compound  symmetry  method  result
tetragonal Cu<sub>3</sub>SbTe<sub>4</sub>  No. 121  DFT-PBEsol  C<sub>33</sub> 73.37 GPa; C<sub>44</sub> 24.84 GPa; ν<sub>H</sub> 0.356; longitudinal sound velocity v<sub>l</sub> (polycrystalline) 3.614 km/s; polycrystalline transverse sound velocity 1.711 km/s; Debye temperature derived from elastic moduli 190.6 K
trigonal HfSnSe<sub>3</sub>Te  No. 156  rVV10  C<sub>33</sub> 37.50 GPa; C<sub>44</sub> 8.72 GPa; ν<sub>H</sub> 0.276
rhombohedral Zn<sub>2</sub>RuGa<sub>3</sub>  No. 166  DFT-PBEsol  C<sub>33</sub> 248.9 GPa; C<sub>44</sub> 74.76 GPa; direction-averaged Drude plasma frequency 4.057 eV; ab-plane unscreened plasma frequency 4.124 eV; unscreened plasma frequency along c 3.920 eV; ρ<sub>0λ</sub> averaged over transport directions 19.30 10⁻¹⁶ Ω m²
tetragonal HfZr<sub>3</sub>Pd<sub>2</sub>  No. 99  DFT-PBEsol  C<sub>33</sub> 165.3 GPa; C<sub>44</sub> 70.24 GPa; ν<sub>H</sub> 0.325; longitudinal sound velocity v<sub>l</sub> (polycrystalline) 4.706 km/s; polycrystalline transverse sound velocity 2.395 km/s; Debye temperature derived from elastic moduli 298.1 K
tetragonal TiVN  No. 129  DFT-PBEsol  C<sub>33</sub> 448.9 GPa; C<sub>44</sub> 129.9 GPa; direction-averaged Drude plasma frequency 4.830 eV; ab-plane unscreened plasma frequency 5.292 eV; unscreened plasma frequency along c 3.741 eV; ρ<sub>0λ</sub> averaged over transport directions 11.11 10⁻¹⁶ Ω m²
trigonal CsHgInCl<sub>6</sub>  No. 149  DFT-PBEsol  C<sub>33</sub> 16.52 GPa; C<sub>44</sub> 5.84 GPa; ν<sub>H</sub> 0.358; longitudinal sound velocity v<sub>l</sub> (polycrystalline) 2.487 km/s; polycrystalline transverse sound velocity 1.171 km/s; Debye temperature derived from elastic moduli 121.5 K
trigonal BaSrPt<sub>2</sub>Ga<sub>2</sub>  No. 164  DFT-PBEsol  C<sub>33</sub> 66.42 GPa; C<sub>44</sub> 15.94 GPa; direction-averaged Drude plasma frequency 4.552 eV; ab-plane unscreened plasma frequency 5.228 eV; unscreened plasma frequency along c 2.737 eV; ρ<sub>0λ</sub> averaged over transport directions 16.96 10⁻¹⁶ Ω m²
hexagonal HfZrAsP  No. 187  DFT-PBEsol  C<sub>33</sub> 246.8 GPa; C<sub>44</sub> 134.5 GPa; ν<sub>H</sub> 0.259; longitudinal sound velocity v<sub>l</sub> (polycrystalline) 5.482 km/s; polycrystalline transverse sound velocity 3.129 km/s; Debye temperature derived from elastic moduli 391.0 K
rhombohedral PdNiSi<sub>4</sub>  No. 166  DFT-PBEsol  C<sub>33</sub> 202.3 GPa; C<sub>44</sub> 25.99 GPa; direction-averaged Drude plasma frequency 5.531 eV; ab-plane unscreened plasma frequency 5.622 eV; unscreened plasma frequency along c 5.343 eV; ρ<sub>0λ</sub> averaged over transport directions 12.16 10⁻¹⁶ Ω m²
tetragonal BeGeSb<sub>2</sub>  No. 122  DFT-r2SCAN  C<sub>33</sub> 100.2 GPa; C<sub>44</sub> 49.63 GPa; ν<sub>H</sub> 0.214; longitudinal sound velocity v<sub>l</sub> (polycrystalline) 4.622 km/s; polycrystalline transverse sound velocity 2.789 km/s; Debye temperature derived from elastic moduli 312.0 K
hexagonal Cu<sub>2</sub>GaAlO<sub>4</sub>  No. 187  DFT-PBEsol  C<sub>33</sub> 538.7 GPa; C<sub>44</sub> 34.90 GPa; ν<sub>H</sub> 0.320; longitudinal sound velocity v<sub>l</sub> (polycrystalline) 6.860 km/s; polycrystalline transverse sound velocity 3.532 km/s; Debye temperature derived from elastic moduli 539.5 K
Mg4LaAl3  P4/mmm  DFT-PBEsol  C<sub>33</sub> 83.80 GPa; C<sub>44</sub> 34.18 GPa; ν<sub>H</sub> 0.259; longitudinal sound velocity v<sub>l</sub> (polycrystalline) 5.600 km/s; polycrystalline transverse sound velocity 3.195 km/s; Debye temperature derived from elastic moduli 368.4 K
hexagonal YScPt<sub>4</sub>Al<sub>2</sub>  No. 187  DFT-PBEsol  C<sub>33</sub> 216.2 GPa; C<sub>44</sub> 54.91 GPa; ν<sub>H</sub> 0.347; longitudinal sound velocity v<sub>l</sub> (polycrystalline) 4.384 km/s; polycrystalline transverse sound velocity 2.122 km/s; Debye temperature derived from elastic moduli 273.6 K
trigonal Sr<sub>3</sub>Ag<sub>2</sub>Zn<sub>2</sub>P<sub>4</sub>  No. 164  DFT-r2SCAN  C<sub>33</sub> 101.7 GPa; C<sub>44</sub> 36.61 GPa; ν<sub>H</sub> 0.239; longitudinal sound velocity v<sub>l</sub> (polycrystalline) 4.888 km/s; polycrystalline transverse sound velocity 2.861 km/s; Debye temperature derived from elastic moduli 335.7 K
hexagonal TaRhPt  No. 194  DFT-PBEsol  C<sub>33</sub> 465.6 GPa; C<sub>44</sub> 48.64 GPa; direction-averaged Drude plasma frequency 3.002 eV; ab-plane unscreened plasma frequency 2.962 eV; unscreened plasma frequency along c 3.081 eV; ρ<sub>0λ</sub> averaged over transport directions 26.32 10⁻¹⁶ Ω m²
FePd5  P-62m  DFT-PBEsol  C<sub>33</sub> 323.6 GPa; C<sub>44</sub> 51.39 GPa; highest spin moment of any atom 3.342 Bohr magnetons; ν<sub>H</sub> 0.355; longitudinal sound velocity v<sub>l</sub> (polycrystalline) 5.002 km/s; polycrystalline transverse sound velocity 2.369 km/s
rhombohedral Ca<sub>2</sub>AgPt<sub>3</sub>  No. 166  DFT-HSE06  C<sub>33</sub> 176.8 GPa; C<sub>44</sub> 38.12 GPa; ν<sub>H</sub> 0.319; longitudinal sound velocity v<sub>l</sub> (polycrystalline) 4.036 km/s; polycrystalline transverse sound velocity 2.083 km/s; Debye temperature derived from elastic moduli 258.3 K
hexagonal Pt<sub>2</sub>Cu<sub>3</sub>Al<sub>3</sub>  No. 189  DFT-PBEsol  C<sub>33</sub> 255.1 GPa; C<sub>44</sub> 67.12 GPa; ν<sub>H</sub> 0.332; longitudinal sound velocity v<sub>l</sub> (polycrystalline) 4.966 km/s; polycrystalline transverse sound velocity 2.488 km/s; Debye temperature derived from elastic moduli 346.1 K
Ta2VC2Si  I4mm  DFT-PBEsol  C<sub>33</sub> 339.2 GPa; C<sub>44</sub> 75.07 GPa; direction-averaged Drude plasma frequency 2.878 eV; ab-plane unscreened plasma frequency 3.470 eV; unscreened plasma frequency along c 0.875 eV; ρ<sub>0λ</sub> averaged over transport directions 22.23 10⁻¹⁶ Ω m²
tetragonal K<sub>2</sub>N<sub>3</sub>Br  No. 127  DFT-PBEsol  C<sub>33</sub> 36.74 GPa; C<sub>44</sub> 6.89 GPa; ν<sub>H</sub> 0.262; longitudinal sound velocity v<sub>l</sub> (polycrystalline) 3.655 km/s; polycrystalline transverse sound velocity 2.075 km/s; Debye temperature derived from elastic moduli 248.8 K
NaCa2InBr6  R3  DFT-PBEsol  C<sub>33</sub> 26.74 GPa; C<sub>44</sub> 9.78 GPa; ν<sub>H</sub> 0.355; longitudinal sound velocity v<sub>l</sub> (polycrystalline) 2.993 km/s; polycrystalline transverse sound velocity 1.419 km/s; Debye temperature derived from elastic moduli 149.2 K
tetragonal Ru<sub>4</sub>NiAl<sub>5</sub>  No. 123  DFT-PBEsol  C<sub>33</sub> 335.8 GPa; C<sub>44</sub> 124.0 GPa; ν<sub>H</sub> 0.277; longitudinal sound velocity v<sub>l</sub> (polycrystalline) 6.785 km/s; polycrystalline transverse sound velocity 3.769 km/s; Debye temperature derived from elastic moduli 532.6 K
Pt5AlGe  P4/mmm  DFT-HSE06  C<sub>33</sub> 316.1 GPa; C<sub>44</sub> 102.6 GPa; ν<sub>H</sub> 0.322; longitudinal sound velocity v<sub>l</sub> (polycrystalline) 4.581 km/s; polycrystalline transverse sound velocity 2.348 km/s; Debye temperature derived from elastic moduli 314.5 K
hexagonal HfTiBS  No. 186  DFT-PBEsol  C<sub>33</sub> 320.1 GPa; C<sub>44</sub> 146.3 GPa; ν<sub>H</sub> 0.206; longitudinal sound velocity v<sub>l</sub> (polycrystalline) 6.354 km/s; polycrystalline transverse sound velocity 3.866 km/s; Debye temperature derived from elastic moduli 525.5 K